Calculated properties

Task: estimate the MS-PBEl result for Pt on the Ir site (Pt_Ir) in ZnNiIrTa [No. 119] (on 1 of 8 sublattice sites).
Answer: DOS within ~0.4 eV of E_F 0.590 states/eV per atom

Q: What does r2SCAN+SOC give for Co3Ru3W2 [No. 187]?
A: The DOS within ~0.4 eV of E_F is 0.822 states/eV per atom.

Q: What does DFT-HSE06 give for Co on the Ni site (Co_Ni) (next to 3 Ge) in Ni2La2GeSi [No. 187] (on 1 of 8 sublattice sites)?
A: The DOS within ~0.4 eV of E_F is 0.656 states/eV per atom.

Q: What does DFT-r2SCAN give for neutral O in an interstitial position (O_i) in Cu3PdLa2As4 [No. 115] (30 atoms/cell)?
A: The DOS within ~0.4 eV of E_F is 0.287 states/eV per atom.